## Ti diffusion in fcc Ir along the Σ3 (111) symmetric tilt grain boundary with tilt axis [1-10]
r²SCAN results
remark: this method missed its lab check
segregation energy from its most stable site in bulk Ir (negative if bound): -0.14 eV